We ran r2SCAN+rVV10 on a slab model of the orthorhombic Pca21 ZrO2 (111) surface (free-standing, 5 cation layers) (polar axis c, with 6 H2O taken up on each face per 46 Å² cell) (remark: not checked against measurements; some molecules are loosely bound and turn easily; sensitive to the arrangement of H; the k-mesh can miss a band edge) and found that its electron affinity from the bulk CBM at the positive polar surface is 0.69 eV and its bulk-based EA of the negatively polarized surface is 3.44 eV.

We ran one-shot HSE06 on r2SCAN+rVV10 orbitals and geometries on a free-standing (112) slab of tetragonal (P42/nmc) HfO2 with 6 cation layers (indexed on a 3.6 × 3.6 × 5.2 Å cell, bare, held to its symmetry) (remark: not checked against measurements; keeps its phase only while its symmetry is held; the k-mesh can miss a band edge) and found that its electron affinity measured from the bulk EC to the mean of the two surface vacuum levels is 0.71 eV.

When an unsupported 5-cation-layer Hf0.5Zr0.5O2 (-111) slab cleaved from the monoclinic P21/c phase (Hf and Zr in alternate planes, with 3 H2O taken up on each face per 44 Å² cell) is calculated with r2SCAN+rVV10 (remark: not checked against measurements; sensitive to the arrangement of H; the k-mesh can miss a band edge), the electron affinity measured from the bulk EC to the mean of the two surface vacuum levels is 1.88 eV.

We ran r2SCAN+rVV10 on a suspended 6-cation-layer-thick TiO2 membrane cut parallel to the (001) plane of anatase (I41/amd) (2×2 cell, with 8 H2O taken up on each face per 57 Å² cell) (remark: not checked against measurements; some molecules are loosely bound and turn easily; sensitive to the arrangement of H; the k-mesh can miss a band edge) and found that its electron affinity measured from the bulk EC to the mean of the two surface vacuum levels is 3.88 eV.